Simulation summary

Within r2SCAN, a 2D slab of HfSSe (remark: doubtful) is found to have an electron affinity of 5.00 eV.
A 2D slab of BiSb₃Se₆ was studied in PBEsol, where its electron affinity equals 4.98 eV.
Within r2SCAN, the (100) facet of Bi₅GaIn₄ in I4̄m2, #119 (t_film = 4.8 Å) is found to have an electron affinity of 3.88 eV.
Within PBE0@PBE, the (001) facet of MgGeO₂ in Pnma, #62 (t_film = 5.0 Å) is found to have an electron affinity of 2.33 eV.
The (11-20) surface of SnSi3 in R3m (4.1 Å film, hydrogen-capped) was studied in HSE06@PBE, where its electron affinity equals 2.77 eV.
The (10-10) surface of wurtzite GeC in P63mc (11.2 Å film, hydrogen-capped) was studied in PBEsol, where its electron affinity equals 1.87 eV.
The (11-20) surface of SrAl2Si2 in P-3m1 (8.4 Å film) was studied in PBE+D4, where its electron affinity equals 3.21 eV.
Within PBE+D4, the (112̄0) facet of AlInN₂ in P3m1, #156 (t_film = 6.6 Å) is found to have an electron affinity of 4.24 eV.
The (112̄0) facet of InGaSbBi in R3m, #160 (t_film = 4.5 Å) was studied in PBEsol, where its electron affinity equals 3.78 eV.
A (111) film of Li2Te (about 11 Å thick, with In for the outermost Li) was studied in PW91+U, where its electron affinity equals 2.80 eV.
The (100) facet of theta-aluminium oxide (t_film = 11.6 Å) was studied in PBE, where its electron affinity equals 2.68 eV. In experiments on Al2O3 (amorphous), the electron affinity is 3 eV.
Within r2SCAN+D3(BJ), the (101̄1) facet of ilmenite LN (t_film = 17.3 Å) is found to have an electron affinity of 3.55 eV. Experimentally, LiNbO3 (R3c) has an electron affinity of 1.5 eV.
The (010) facet of M'-yttrium orthotantalate (t_film = 5.4 Å) was studied in PW91, where its electron affinity equals 2.84 eV.
The (100) facet of low cristobalite (silicon dioxide) (t_film = 7.6 Å) was studied in PBEsol, where its electron affinity equals 2.48 eV. As measured, SiO2 (amorphous) has an electron affinity of 0.9 eV (300 K, approximate).
Within r2SCAN, the (10-10) surface of wurtzite SiGe in P63mc (16.9 Å film, hydrogen-capped) is found to have an electron affinity of 3.54 eV.
The (010) facet of AlGa₂PAs₂ in Cm, #8 (t_film = 4.0 Å) was studied in PBEsol, where its electron affinity equals 3.77 eV.